First-principles data

- AlN(101̄0) with one OH on each top Al and one H on each top N, recoil ejection of N from the surface, kick along the outward normal to the N atom, which has 4 N-Al bonds to the surface and lies 3.08 Å below the highest atom, 0.93 nm² cell at 0 K: r2SCAN molecular dynamics (remark: not checked against measurements) outward kinetic energy left to the N once it has escaped (estimated after a recoil of 19.19 eV) 1.67 eV, outward kinetic energy left to the N once it has escaped (estimated after a recoil of 20.95 eV) 3.34 eV